| Formula | Space group | System | Functional | Work function [eV] |
|---|---|---|---|---|
| (110) RuRhAl₂ surface | P4/mmm | 4.2 Å film | PW91 | 4.77 |